First-principles data

* ZrO2: monoclinic ZrO2 with 1 Nb added, and 2 O and 1 Zr removed, in charge state +2, structure 24a4c6: r2SCAN meta-GGA energy relative to the initial configuration -0.54 eV
* MgO: MgO with 2 B and 1 H added, and 3 Mg removed, in charge state −2, structure 6b61ee: our DFT code (PBEsol) energy relative to the initial configuration 1.43 eV
* PbF4 in I4/mmm, No. 139: G0W0 from r2SCAN calculated QP gap at the G0W0 level 4.77 eV
* SrCdOS in P6_3mc, No. 186: r2SCAN meta-GGA area-averaged γ of the equilibrium crystal shape (ECS) 0.71 J/m2, percentage of total facet area from the dominant form in the equilibrium morphology 61 %, Wulff shape flatness 1, elongation of the Wulff shape 2.21, sphericity (Wulff construction) 0.87, energy of formation of a 5 nm nanocrystal -1.778 eV per atom
* BaZnSiO4 in P6_3, No. 173: r2SCAN+U, scaled to measurement Mn²⁺ luminescence energy from r2SCAN+U 2.34 eV
* Re4Ga3Si5 in P4mm, No. 99: r2SCAN meta-GGA calculated VBM–CBM gap 0.0 eV
* AcCo2As2 in I4/mmm, No. 139: r2SCAN meta-GGA (remark: the magnetic order is undecided) total magnetic moment per atom 0.4 μB per atom
* CaOsSi3(100) slab in I4mm, No. 107: r2SCAN meta-GGA workfunction 4.0 eV
* ZnGeO3 ilmenite: r2SCAN meta-GGA calculated density 6.26 g/cm³, energy relative to competing phases 10 meV per atom, cohesive energy 4.53 eV per atom
* Tl2Zn3S4 in P-4m2, No. 115: r2SCAN+rVV10 formation energy from the elements -0.7 eV per atom
* AgHg in Pmma, No. 51: r2SCAN meta-GGA formation energy from the elements 0.1 eV per atom
* AgAlI4 in I-42m, (001) surface: DD-RSH-CAM, with the vacuum from r2SCAN+rVV10 DD-RSH-CAM ionization potential of the most stable surface 7.34 eV, electron affinity (EA) from the DD-RSH-CAM hybrid functional 2.42 eV
* KHf3Pd5 in P4/nmm: r2SCAN+rVV10 total magnetic moment per atom 0.0 μB per atom
* La2MgNi2(100) slab in P4/mbm, No. 127, no spin: r2SCAN meta-GGA (remark: perhaps lowered by a distortion) surface energy γ 1.0 J/m2
* InOCl in Pmmn, No. 59: r2SCAN meta-GGA formation energy from the elements -1.7 eV per atom
* Zn2BeS3 in Imm2, No. 44: r2SCAN+rVV10 formation energy from the elements -1.0 eV per atom
* Cu on Cu(100), at 380 K and 1.5 ML/s: DFT (PBE) surface diffusion barrier on terraces 0.553 eV
* Ba3YTe2Se3 in P63/mcm: r2SCAN+rVV10 cell volume per atom 32 A^3/atom
* SnSe with 40% SnS, doped with 10^19.9 cm⁻³ Na, grown at 500 °C with anion share 1: VASP (PBEsol) log10 of the free hole concentration p in cm⁻³ 20.08, base-10 logarithm of the compensating charge per cubic centimeter 13.13
* slab of Si(111) (surface site fractions ⅔ Br and ⅓ P, lattice strain +3%): our DFT code (LDA) (remark: counted from the hydrogen-terminated face) surface stress increment 1.61 N/m
* NbS2I2 in P-1: r2SCAN+rVV10 cell volume per atom 29 A^3/atom
* CrTh2N3 in Immm: r2SCAN+rVV10 cell volume per atom 15 A^3/atom
* ThIrSb in F-43m: r2SCAN+D4 calculated VBM–CBM gap 0.5 eV
* spinel Y2CdS4 in Fd-3m, No. 227: r2SCAN+rVV10 calculated density 3.95 g/cm³, energy relative to competing phases 6 meV per atom, cohesive energy 5.14 eV per atom [experiment: density = 3.94 g/cm³ (spinel, X-ray density)]